DFT results

Calculations on a neutral vacancy on the P sublattice (5-fold site) in Sc2Ru12P7 in #174 (42-atom cell) with HSEsol yield an average DOS within approximately ±0.4 eV of the Fermi level of 0.396 states/eV per atom. With sX-LDA, we obtain for neutral Ta on the W site (site 2 of 3) in TaW3S2Se6 in #156 (36-atom cell) an average DOS within approximately ±0.4 eV of the Fermi level of 0.268 states/eV per atom. Calculations on a neutral vacancy on the Al sublattice (site 2 of 2) in VCu5Al2 in #47 (32-atom cell) with DFT-PBEsol yield an average DOS within approximately ±0.4 eV of the Fermi level of 0.474 states/eV per atom, a net spin magnetic moment per cell of 0.000 μB and a maximum spin magnetic moment on a single atom of 0.954 μB. With DFT (r2SCAN), we obtain for Hg incorporated on the Ag sublattice in silver(I) arsenate in #218 (16.7% Hg) an average DOS within approximately ±0.4 eV of the Fermi level of 0.115 states/eV per atom. Calculations on neutral N on the C site (site 1 of 2) in Hf8Al2C3N3 in #164 (48-atom cell) with DFT-PBEsol yield an average DOS within approximately ±0.4 eV of the Fermi level of 0.264 states/eV per atom. With DFT-PBEsol, we obtain for Al substituting for Sn in SnGe3 in R-3m (1 in 8) an average DOS within approximately ±0.4 eV of the Fermi level of 0.133 states/eV per atom. With hybrid DFT (HSE06), we obtain for MgY2In9 in #123 an average DOS within approximately ±0.4 eV of the Fermi level of 0.391 states/eV per atom. With vdW-DF3-opt1, we obtain for neutral Zr on the Hf site in HfZrCGe in #187 (32-atom cell) an average DOS within approximately ±0.4 eV of the Fermi level of 0.373 states/eV per atom. Calculations on ZrNbTaAu2 in #63 with DFT (r2SCAN) yield an average DOS within approximately ±0.4 eV of the Fermi level of 0.683 states/eV per atom and a Nb2TaAu2–Zr2TaAu2 mixing energy (I4/mmm endmembers as reference) of -8.429 meV atom⁻¹. With hybrid DFT (HSE06), we obtain for Sn substituting for Nb in ScNbAs in P4/nmm (1 in 8) an average DOS within approximately ±0.4 eV of the Fermi level of 0.434 states/eV per atom. With DFT-PBEsol, we obtain for Pt incorporated on the Mo sublattice in molybdenum phosphide in #156 (1 in 18) an average DOS within approximately ±0.4 eV of the Fermi level of 0.387 states/eV per atom. Calculations on Zn substituting for Co in BaCo2Ge2 in I4/mmm (25% Zn) with DFT-PBEsol yield an average DOS within approximately ±0.4 eV of the Fermi level of 0.715 states/eV per atom, a spin polarisation near the Fermi level of -0.69 %, a net spin magnetic moment per cell of 1.125 μB and a maximum spin magnetic moment on a single atom of 0.481 μB. Calculations on SnGe3PbC5 in #160 with DFT (LDA) yield an average DOS within approximately ±0.4 eV of the Fermi level of 0.225 states/eV per atom. With rMS-RPBEl, we obtain for orthorhombic PtSi in Pnma an average DOS within approximately ±0.4 eV of the Fermi level of 0.241 states/eV per atom. Calculations on Ta2V2C3 in P-1 with DFT (r2SCAN) yield an average DOS within approximately ±0.4 eV of the Fermi level of 0.474 states/eV per atom. Calculations on the neutral Sn self-interstitial in CaLaInSn in #216 (32-atom cell) with DFT (r2SCAN) yield an average DOS within approximately ±0.4 eV of the Fermi level of 0.577 states/eV per atom.